Crystal	Space group	Case	Method	Result
Y<sub>7</sub>Ir<sub>6</sub>	R-3m, rhombohedral	no spin	r2SCAN meta-GGA	volume per atom 20.9 Å3/atom
NaGaO2	Pnma	-	DD-RSH-CAM with spin-orbit coupling	computed bandgap energy 5.98 eV